Computed values

O vacancy with added H and OH near the interface of SiO2 on the polar faces of 4H-SiC, 0.9 Å into a-SiO2 from interface 1, SiO2/4H-SiC(0001) (Si face) / DFT-HSE06 (remark: one site in one model; a lower structure may be missing; not checked against measurements) / passivation reaction energy (negative if exothermic) exchanging atoms with H2 molecules and O2 molecules (Fermi level at mid-gap of 4H-SiC) -4.18 eV / passivation reaction energy (negative if exothermic) from H2O (Fermi level at mid-gap of 4H-SiC) -1.57 eV